DFT results

Within dielectric-dependent range-separated hybrid r²SCAN, an adatom of F on free-standing monolayer h-BN is found to have a stable defect charge q (EF = midgap) of -1 e, a highest accessible stable charge state q of 1 e and a stable charge state, min. of -1 e.

Within rev-vdW-DF2, S-site NH substitutional in a freestanding trigonal-prismatic (2H) MoS2 monolayer is found to have a stable defect charge q (EF = midgap) of 0.00 e.

Within r²SCAN+rVV10, vanadium on W's site beside C on S's site in free-standing monolayer 2H-WS2 is found to have a stable defect charge q (EF = midgap) of -1 e.

Within rev-vdW-DF2, a vacancy of Se beside a vacancy of Se across the layer in free-standing monolayer 2H-MoSe2 is found to have a stable defect charge q (EF = midgap) of 0.00 e.

Within r²SCAN+rVV10, a single Nb-for-W substitution in a freestanding 2H-WSe2 monolayer strained in plane to εxx = εyy = −2% is found to have a stable defect charge q (EF = midgap) of -1 e.